DFT results

r²SCAN gives TiCuGe (space group Pnma) a net magnetization of 0.0 Bohr magnetons per atom.
r²SCAN+U gives Ca<sub>3</sub>Mn<sub>4</sub>O<sub>11</sub>Sc<sub>2</sub> (space group No. 8) an atomic volume of 11 Å^3/atom.
r²SCAN predicts that Th2GeH3 (space group P-3m1) has a calculated energy band gap of 0.0 eV.
GGA-PBE predicts that LiNa<sub>5</sub>O<sub>2</sub>Te (space group No. 123) has a net magnetization of 0.0 Bohr magnetons per atom.